DFT results

compound & space group & theory & remark & mixing enthalpy with respect to C2/m Y$_5$ScN$_6$ and C2/m Ga$_5$ScN$_6$ [meV atom⁻¹] \\
\hline
yttrium gallium scandium nitride (YGa$_4$ScN$_6$) & C2/m, #12 & AM05 & doubtful: it includes the strain energy of another functional's geometry & 58.55 \\